Calculations on the band of the O-H stretch of OH bonded to Hf and Si (one mode per cell) at the reacting site after the step O-H* + HfCl4 → O-HfCl3* + HCl on Si(100)-2×1 saturated with one OH and one H per dimer (OH groups aligned on one side of the row) (cell area 1.2 nm²) with DFT-PBEsol (remark: not checked against measurements; the product may have lower forms; rough, from few k-points) yield a total in-plane IR intensity per cell (both components added) of 2.7 km/mol. With DFT-PBEsol, we obtain for the band of the C-C stretch of CH bonded to two C and Hf (mixed with the rock of CH3 bonded to N; skeletal bend at Hf bonded to five C, two N and O; the lower in wavenumber of 2 such; one mode per cell) at the reacting site before the step O-Hf(C5H5)(NMe2)2* → O-HfH(C5H5)(NMe2)* + MeN=CH2 (earlier: HfCp(NMe2)3 binds at O-H and loses NMe2 as HNMe2) on α-cristobalite SiO2(101) with 4.9 single silanols per nm² (1.6 nm² cell) (remark: not checked against measurements; rough, from few k-points) a total in-plane IR intensity per cell (both components added) of 0.2 km/mol. With DFT-PBEsol, we obtain for the band of the rock of CH2 bonded to C and N (mixed with the rock of CH3 bonded to C; 3 modes per cell) at the reacting site after the step Hf(NEtMe)4 → Hf(NEtMe)3* + NEtMe* on pristine (0001) face of beta-Si₃N₄ (cell area 1.5 nm²) (remark: not checked against measurements; the product may have lower forms) an infrared intensity per cell for polarization perpendicular to the surface of 2.4 km/mol.